* NdNi4Cu in Cmmm, +1.5% biaxial strain in the (001) plane: DFT (PBEsol) (remark: doubtful: the cells may be in different spin or electronic states, so their differences needn't come from the stated change) shortest distance from Nd to its first shell of neighbours 2.793 Å